First-principles data

We ran r²SCAN + T-matrix and Boltzmann transport on an interstitial W atom in 4H-silicon carbide in P63mc, #186 (4H, charge q = 0, n_def = 1 × 10²⁰ cm⁻³, isotropic average) (remark: this method missed its lab check) and found that its lattice contribution to the thermal conductivity at 200 K is 144 W/(m·K), its lattice contribution to the thermal conductivity at 400 K is 80.7 W/(m·K) and its lattice contribution to the thermal conductivity at 600 K is 61.0 W/(m·K).